Calculated properties

| compound | space group | functional | remark | result |
|---|---|---|---|---|
| Fm-3m Ag(100) on Fm-3m RbF(100), fit 2 | - | r2SCAN+rVV10 | - | closest atomic contact across the interface 2.65 Å; interface dipole Δ 1.48 eV |
| BaTe₃ (101)/LaCuOS (101) | - | r2SCAN+rVV10 | - | ideal work of separation 0.846 J m⁻²; closest atomic contact across the interface 2.53 Å; interface dipole Δ 1.28 eV |
| ZrNi₃ (10-11)/bcc W (110), fit 3 | - | r2SCAN+rVV10 | - | ideal work of separation 5.31 J m⁻²; closest atomic contact across the interface 2.37 Å; contact potential Vc -0.274 eV |
| MoP (0001)/Fe (110), fit 2 | - | r2SCAN+rVV10 | - | ideal work of separation 5.13 J m⁻²; closest atomic contact across the interface 2.42 Å; contact potential Vc -0.802 eV |
| AlCo deposited on a-Al₂O₃ | - | r2SCAN with HSE06 band edges | a learned potential made the glass; doubtful | p-type Schottky barrier height 4.61 eV |
| Sn (110)/ZrS₃ (001) Schottky contact | - | r2SCAN+rVV10 with HSE06 band edges | this method failed a lab check: a barrier's change between two metals on one substrate | n-type Schottky barrier height 0.309 eV; p-type Schottky barrier height 1.66 eV |
| Al (110)/OsSi (110) | - | r2SCAN+rVV10 | this method failed a lab check: work of separation | ideal work of separation 3.31 J m⁻² |
| Mo₂GaC (0001)/Th₃N₄ (0001) | - | r2SCAN+rVV10 | this method failed a lab check: work of separation | ideal work of separation 2.97 J m⁻² |
| Er3Si5 on BAs(001) | - | DFT-r2SCAN | - | areal energy density of the interface 0.291 J m⁻² |
| monoclinic MoO₂ (010)/ScSi (001) | - | r2SCAN+rVV10 | - | ideal work of separation 2.27 J m⁻²; closest atomic contact across the interface 1.72 Å; contact potential Vc 1.02 eV |
| Nb(110) on ZrO2(001) (baddeleyite structure) | - | r2SCAN+rVV10 with HSE06 band edges | - | n-type Schottky barrier height 1.03 eV |
| Mg₂NiO₃ | Immm | r2SCAN+rVV10 | - | maximum atomic magnetic moment μ_max 1.61 μB; μ0M 0.00 T; energetic preference for ferromagnetism over the lowest-lying alternative ordering -74 meV per magnetic atom |